Calculated properties

Ru(dmpd)2 adsorbed on Ru(0001) precovered with 5.0 H per nm², 1.59 nm² cell, dmpd: 2,4-dimethylpentadienyl by rev-vdW-DF2 (remark: the search may have missed a lower arrangement of the layer) → d(C_ads–Ru_surf), shortest 2.22 Å, max. Ru-C bond length (adsorbate) 2.49 Å, r_max(C–C), adsorbate-internal bonds 1.51 Å, intra-adsorbate Ru–H bond length 1.96 Å, intra-adsorbate C–H bond length 1.15 Å